First-principles data

Task: estimate the r2SCAN ΔSCF on r2SCAN+rVV10 geometries result for a surface Mg atom (bonded to 5 O, and to Cl of the adsorbate; 0.1 Å above the adsorbate-free surface's top heavy atom; one of 2 alike) beside the adsorbed product of the step Si2Cl6 → SiCl3* + SiCl3* (SiCl3 = trichlorosilyl) on pristine MgO (100) facet (coverage 0.71 × 10¹⁴ cm⁻²) (remark: its lab check passed, but had no case like this; the product may have lower forms).
Answer: core-level Mg 2p3/2 binding-energy shift (relative to the substrate's own line) 0.55 eV, initial-state part of the Mg 2p3/2 shift (relative to the substrate's own line) 0.42 eV and final-state (screening) part of the Mg 2p3/2 shift (relative to the substrate's own line) 0.13 eV

Q: What does r2SCAN+rVV10 give for the etch step (*O)SiF3 + H(g) → *O• + SiHF3(g) (H• breaking the last Si-O back bond, from the Si side; once the site has reacted with 2 HF) on am-SiO2 with 4.1 F per nm² of surface (starting geometry around one Si atom: Si-F bonds of 1.56, 1.57 and 1.57 Å, Si-O bond of 1.60 Å, in a cell of 1.45 nm²) (remark: not checked against measurements; one patch of a glass that a learned potential made; one site of one small amorphous model; the surface is metastable, as it has a lower form)?
A: The adsorption energy before reaction (negative if bound) is -0.09 eV.

Q: What does r2SCAN ΔSCF give for an Al atom (bonded to 3 O at 1.73 to 1.78 Å and 1 N at 1.84 Å; bonded to the added N; 3.0 Å into the amorphous Al2O3 from the electrode's outer plane) at N on O's site (1.2 Å outside the electrode's outer plane) in a stack of amorphous Al2O3 film with W(110) top and bottom electrodes and 6.2 × 10¹⁴ cm⁻² of extra oxygen (remark: atoms' shifts narrowly missed their lab check; one small model of the interface; the stack has a lower, rebuilt form; the shift's zero is unsure by a few tenths of an eV; the frozen core made Al's shifts 12% off in test molecules)?
A: The core-level Al 2p binding-energy shift (relative to the mean line 3 to 5.5 Å from the metal in the amorphous Al2O3 without the defect) is -1.17 eV.

Q: What does DD-r2SCAN give for the gallium-hafnium pair (Ga_Al–Hf_Al) in AlN (aluminium nitride) (most stable configuration of each charge state) (remark: not checked against measurements)?
A: The relaxation volume (charge +1, Fermi level at the valence band top) is 9.7 Å³, the relaxation volume (charge +1, Fermi level at the conduction band bottom) is 16.8 Å³, the slope of the formation energy with tensile biaxial strain in the (001) plane (charge +1, Fermi level at the valence band top) is -147 meV/% and the slope of the formation energy with tensile strain under uniaxial stress along [100] (charge +1, Fermi level at the valence band top) is -53 meV/%.

Task: estimate the r2SCAN+rVV10 result for polar orthorhombic (Pca21) HfO2 with In on 6.25% of the cation sites and compensating vacancies on 1.56% of the O sites (clamped to the polar phase's (001) plane at +2% biaxial strain, in its own lowest orientation, one quasi-random Hf30In2O63 cell) (remark: not checked against measurements).
Answer: energy relative to the polar Pca21 film -14.9 meV per formula unit

Task: estimate the optB86b-vdW result for a bilayer of GaSe-type Ga2SSe (Se-Ga-Ga-S from the bottom) on ZrS2 in AbC CaaC stacking (sites lettered from the bottom, anions in capitals, strained to a common lattice) (remark: not checked against measurements; sensitive to the choice of valence shells).
Answer: energy relative to AbC AbbA stacking 72.77 meV per unit cell and interlayer spacing between the facing atomic planes 3.610 Å

Q: What does r2SCAN+rVV10 give for the reaction Si-N + HCl → Si-Cl + H-N of one molecule with one Si-N bond in silicon-rich a-SiN:H ([H] = 13 at.%, cell composition Si52N56H16) (at one 1.76 Å bond picked for a low product, with the attacked Si bonded to 1 H, 2 N and 1 Si, and the leaving N to 3 Si at angles of 119° and 125° to the bond, in the product) (remark: the glass is a bond-switching model)?
A: The distance from the attacked Si to the leaving N is 2.37 Å, the distance from the attacked Si to the molecule's Cl is 2.13 Å, the distance from the molecule's Cl to the transferred H is 2.57 Å and the distance from the leaving N to the transferred H is 1.03 Å.

Q: What does ωB97X-D3(BJ) give for gaseous Cr(CO)5(PF3)⁻ (doublet, anion of: pentacarbonyl(trifluorophosphine)chromium)?
A: The highest Hirshfeld spin population on one carbonyl ligand is 0.01 and the Hirshfeld spin population on the trifluorophosphine ligand is 0.85.

Task: estimate the PBEsol on r2SCAN+rVV10 geometries result for a free-standing (112) film of 8 cation layers cut from tetragonal (P42/nmc) HfO2 (indexed on a 3.6 × 3.6 × 5.2 Å cell, with 1 H2O taken up on each face per 36 Å² cell) (remark: not checked against measurements; it may have no barrier to the lower form; sensitive to the arrangement of H; only metastable).
Answer: magnitude of the difference between its faces' vacuum levels 0.01 eV

Q: What does r2SCAN+rVV10 give for S replacing O near the interface of amorphous Al2O3 on a single MoS2 layer (layer: amorphous Al2O3, distance from interface 1: 6.6 Å, bonded atoms: 3 Al) (remark: one site in one model; includes a wider rearrangement of the stack; the same calculation in HSE06 missed its lab check)?
A: The transition level above valence band of monolayer MoS2 (+2/0) is 0.43 eV.

Q: What does r²SCAN give for the substitutional-interstitial Mn-H pair (Mn on the Ru site) in Ru (elemental ruthenium) (#194) (cell with 96 lattice sites, defect–defect distance 4.48 Å, 1 bridging host atom, H 6-fold coordinated to Ru) (remark: not checked against measurements; the functionals find different magnetic states; this functional magnetizes the host in some of these cells, perhaps spuriously)?
A: The binding energy (positive if they attract) is -0.005 eV.

Task: estimate the HISS result for a near-interface As vacancy at Al2O3 on As-terminated In0.5Ga0.5As(001) (9.7 Å deep in In0.5Ga0.5As, measured from interface 1 (upper As-terminated (001) face of In0.5Ga0.5As against Al2O3), 2 Ga + 2 In neighbours) (remark: one site in one model; not converged with the cell's size; the same calculation in HSE06 missed its lab check).
Answer: effective correlation energy U (charge 0) -0.05 eV and effective correlation energy U (charge -1) 0.49 eV

Task: estimate the RPBE + harmonic transition-state theory on rescaled r2SCAN geometries and vibrations result for interstitial chlorine diffusion in Au (gold) (#225) (P_HCl = P_H2 = 1 bar, hypothetical dilute solution with compound formation suppressed) (remark: not checked against measurements; the small cell strains the interstitial, raising its energy; the small cell strains the saddle, raising its energy; the barrier differs much at the rougher settings that chose the path).
Answer: log10 of the permeability in atoms/(m s) (100 °C) -40.9, log10 of the permeability in atoms/(m s) (400 °C) -14.6 and log10 of the permeability in atoms/(m s) (800 °C) -2.3

Q: What does r2SCAN on HSE06 geometries give for a substitutional tantalum impurity at the hafnium site (Ta_Hf) in ordered Hf0.5Zr0.5O2 (#7) (polar orthorhombic phase, Hf and Zr in alternate (001) planes, charge 0, spin 1/2, about C1 symmetry, nucleus: Hf with 7 O at 2.03 to 2.27 Å, 3.77 Å from the atom with the most spin) (remark: hardly checked against measurements for such a metal; the isotropic part lacks core polarization)?
A: The isotropic ¹⁷⁷Hf hyperfine coupling a is 2.12 MHz and the axial ¹⁷⁷Hf hyperfine coupling b (A∥ = a + 2b) is 0.37 MHz.

Task: estimate the LAK with a full core hole on r2SCAN geometries result for an O atom (neighbours In at 2.09 Å (which has 6 O), In at 2.11 Å (6 O), In at 2.19 Å (5 O); 3.45 Å from the defect) at an O vacancy (charge 0; the missing O was bonded to 4 In; nearest metals In at 2.1 Å, In at 2.2 Å, In at 2.6 Å, In at 2.7 Å and Zn at 3.3 Å) in amorphous InZnO_x (In/Zn = 5/1) (1 eV broadening applied, energy calibrant: measured ZnO peak) (remark: not checked against measurements; a learned potential made the glass; the structure isn't a minimum in HSE06).
Answer: peak cross-section of the O K-edge absorption (1st of 2 peaks) 0.79 Mb and peak cross-section of the O K-edge absorption (2nd of 2 peaks) 0.71 Mb

Q: What does HISS give for an N vacancy near the interface of pseudomorphic Al0.5Ga0.5N on GaN(0001) (6.1 Å into the GaN from interface 2, the N face, (000-1), of GaN against Al0.5Ga0.5N, at a site bonded to 4 Ga) (remark: one site in one model; shallow levels aren't counted)?
A: The stable charge with the Fermi level at the VBM of GaN is 3 e and the stable charge with the Fermi level at the CBM of GaN is -1 e.